Computed values

We ran DFT-r2SCAN on a thin (001)-oriented layer of Au4Cu2Zn3 (about 12 Å thick (on the ordered crystal's own axes), with Pd for the outermost Au) (remark: doubtful) and found that its density of states N(E) averaged over approximately EF ± 0.2 eV is 0.297 states/eV per atom.
We ran HSE12s on a (001)-oriented surface of In2PdSc in #63 (7.3 Å film) and found that its density of states N(E) averaged over approximately EF ± 0.2 eV is 0.495 states/eV per atom.
We ran optPBE-vdW on the (010) surface of Mg6Pd5Sn in Immm (10.0 Å film) and found that its density of states N(E) averaged over approximately EF ± 0.2 eV is 0.369 states/eV per atom.
We ran HSE03 on the (11-20) surface of Sc4RhAu2Ag in R-3m (11.8 Å film) and found that its density of states N(E) averaged over approximately EF ± 0.2 eV is 0.641 states/eV per atom.
When the (101) surface of Ti2RuNi2Al5 in P4/mmm (5.7 Å film) is calculated with HISS, the density of states N(E) averaged over approximately EF ± 0.2 eV is 0.368 states/eV per atom.
We ran DFT-r2SCAN on Au2AgZn4 in R-3m and found that its density of states N(E) averaged over approximately EF ± 0.2 eV is 0.264 states/eV per atom.
We ran DFT-r2SCAN on the (110) surface of Zr in Fm-3m (11.0 Å film) and found that its density of states N(E) averaged over approximately EF ± 0.2 eV is 1.404 states/eV per atom.
We ran DFT-PBEsol on a thin (0001)-oriented layer of Ni3Rh2 (about 10 Å thick ({111} on the underlying cubic axes), with Pt for the outermost Ni) and found that its density of states N(E) averaged over approximately EF ± 0.2 eV is 1.527 states/eV per atom.
We ran DFT-r2SCAN on the (110) surface of MnP-type ZrTe in Pnma (5.0 Å film) and found that its density of states N(E) averaged over approximately EF ± 0.2 eV is 1.035 states/eV per atom.
We ran mBEEF on a (110)-oriented surface of Pd2TaZn in #123 (6.0 Å film) and found that its density of states N(E) averaged over approximately EF ± 0.2 eV is 0.584 states/eV per atom.
We ran EV93 on a (11-20)-oriented surface of Cu2SnSr in #194 (8.8 Å film) and found that its density of states N(E) averaged over approximately EF ± 0.2 eV is 0.439 states/eV per atom.
When a thin (311)-oriented layer of Al2Pt (about 7 Å thick, with Ni for the outermost Al) is calculated with DFT-r2SCAN, the density of states N(E) averaged over approximately EF ± 0.2 eV is 0.411 states/eV per atom.
When CuPd6Zn2 in #69 is calculated with vdW-DF-cx, the density of states N(E) averaged over approximately EF ± 0.2 eV is 0.487 states/eV per atom.
When AsBiHg in #156 is calculated with DFT-r2SCAN, the density of states N(E) averaged over approximately EF ± 0.2 eV is 0.215 states/eV per atom and the average Fermi velocity is 7.041 10⁵ m/s.
We ran HISS on a thin (101)-oriented layer of B2Ta3 (about 9 Å thick) and found that its density of states N(E) averaged over approximately EF ± 0.2 eV is 0.315 states/eV per atom.
When a (10-10)-oriented surface of BP2Ru3Sc3 in #189 (11.3 Å film) is calculated with DFT-PBEsol, the density of states N(E) averaged over approximately EF ± 0.2 eV is 0.455 states/eV per atom.
We ran DFT-r2SCAN on a (010)-oriented surface of CuIr2Si3Sr2 in #38 (10.5 Å film) and found that its density of states N(E) averaged over approximately EF ± 0.2 eV is 0.532 states/eV per atom.
We ran DFT-r2SCAN on the (001) surface of YNiIn2 in Cmcm (3.6 Å film) and found that its density of states N(E) averaged over approximately EF ± 0.2 eV is 1.083 states/eV per atom.
We ran SOGGA on a (10-10)-oriented surface of Al2Cu4Zn3 in #164 (14.3 Å film) (remark: doubtful: the cells may differ in a second way, such as a distortion that only some of them made, so their differences needn't come from the stated change) and found that its density of states N(E) averaged over approximately EF ± 0.2 eV is 0.304 states/eV per atom.
When NiTi in #62 is calculated with r²SCAN+rVV10, the density of states N(E) averaged over approximately EF ± 0.2 eV is 0.748 states/eV per atom.
When a (100)-oriented surface of CaNiRhSi2 in #119 (7.9 Å film) is calculated with DFT-PBEsol, the density of states N(E) averaged over approximately EF ± 0.2 eV is 0.688 states/eV per atom.
We ran HSE12s on the (010) surface of ScHfAu4 in C2/m (5.3 Å film) and found that its density of states N(E) averaged over approximately EF ± 0.2 eV is 0.602 states/eV per atom.
When a (101)-oriented surface of Ag5Se4 in #87 (11.8 Å film) is calculated with DFT-PBEsol, the density of states N(E) averaged over approximately EF ± 0.2 eV is 0.386 states/eV per atom.
When CoCu in #166 is calculated with PBEsol+SOC, the density of states N(E) averaged over approximately EF ± 0.2 eV is 0.658 states/eV per atom, the largest on-site spin moment is 1.581 μ_B and the magnitude of the largest atomic orbital magnetic moment is 0.075 μ_B.
We ran DFT-HSE06 on a thin (10-10)-oriented layer of Ge2Mn3SiZr3 (about 11 Å thick (on the ordered crystal's own axes)) and found that its density of states N(E) averaged over approximately EF ± 0.2 eV is 0.280 states/eV per atom, its electron spin polarization in an energy window around EF is -24.98 % and its largest on-site spin moment is 3.816 μ_B.
We ran DFT-PBEsol on a (100)-oriented surface of HfPt2 in #139 (8.6 Å film) and found that its density of states N(E) averaged over approximately EF ± 0.2 eV is 0.468 states/eV per atom.
When a (101)-oriented surface of CaPb in #123 (11.2 Å film) is calculated with DFT-r2SCAN (remark: doubtful), the density of states N(E) averaged over approximately EF ± 0.2 eV is 0.526 states/eV per atom.
When a (100)-oriented surface of Al2PdZr2 in #127 (19.4 Å film) is calculated with DFT (LDA), the density of states N(E) averaged over approximately EF ± 0.2 eV is 0.613 states/eV per atom.
We ran DFT-r2SCAN on the (11-20) surface of HfMoN2 in P-6m2 (4.4 Å film) and found that its density of states N(E) averaged over approximately EF ± 0.2 eV is 0.679 states/eV per atom.
We ran HISS+SOC on BaInPtZn in #160 and found that its density of states N(E) averaged over approximately EF ± 0.2 eV is 0.358 states/eV per atom and its average Fermi velocity is 6.014 10⁵ m/s.
When a (001)-oriented surface of AgAl3 in #59 (11.1 Å film) is calculated with DFT-r2SCAN (remark: doubtful), the density of states N(E) averaged over approximately EF ± 0.2 eV is 0.312 states/eV per atom.
We ran vdW-DF3-opt2 on the (10-10) surface of V3Mo3Si2 in R32 (9.7 Å film) and found that its density of states N(E) averaged over approximately EF ± 0.2 eV is 0.912 states/eV per atom.